When the (100) surface of Fe6GeSi (P4/mmm) (ending in Fe3Si over Fe3Ge and, on the other side, ending in Fe3Ge over Fe3Si) is calculated with r2SCAN meta-GGA, the mean surface energy is 1.82 J/m² and the mean tensile surface stress averaged over directions is 1.9 N/m. When a (001)-oriented Ca<sub>4</sub>As<sub>2</sub>S surface (#122) (outermost layer a half-occupied layer of S, subsurface 2 Ca, from the bulk band edges) is calculated with r2SCAN meta-GGA, the electron affinity is 1.79 eV. We ran r2SCAN+U on a (010)-oriented surface of calcium vanadium oxide Ca<sub>2</sub>VO<sub>4</sub> (#55) (outermost layer CaO, subsurface O) and found that its moment within spheres of topmost atoms (V) is 0.80 μB. When the (0001) surface of MgInAlF6 (P312) (ending in half a plane of In over 3 F) is calculated with r2SCAN meta-GGA, the outer atoms move out from slab middle (In) is -0.44 Å.